First-principles data

crystal & space group & system & method & remark & Ca-43 hyperfine principal value with the smallest modulus [MHz] & middle principal ⁴³Ca hyperfine interaction constant by absolute value [MHz] & largest-magnitude principal value of the ⁴³Ca hyperfine tensor [MHz] \\
\hline
monoclinic ZrO$_{2}$ & P2$_{1}$/c, monoclinic & Ca-Ti pair (CaZr–TiZr), charge -1, spin 1/2, about C1 symmetry, nucleus: Ca with 7 O at 2.20 to 2.56 Å, part of the defect, 4.54 Å from the atom with the most spin & HSE06 & this charge is never the stable one; the isotropic part lacks core polarization & -2.47 & -2.47 & -4.74 \\